r²SCAN+D4 predicts that a sheet of BiSbSeTe2 (Cm) (1 layer) has a VBM depth below vacuum of 5.2 eV. MS0 gives the (110) surface plane of Cs2Zn2STe2 (C2/m, no. 12) (slab thickness = 12.4 Å) a VBM depth below vacuum of 3.8 eV. LDA+U predicts that a sheet of Mn2GeBr6 (C2/m) (2 layers) has a VBM depth below vacuum of 6.5 eV. WC gives the (11-20) surface plane of K6AsBi (P-6m2, no. 187) (slab thickness = 14.9 Å) a VBM depth below vacuum of 1.9 eV.